{"compound": "CdSiCTe", "space_group": "P3m1", "system": "point defect B_Si, 1 out of 9", "method": "PBE+D3(BJ)", "remark": "doubtful: it includes the strain energy of another functional's geometry", "substitution energy [eV]": 0.1}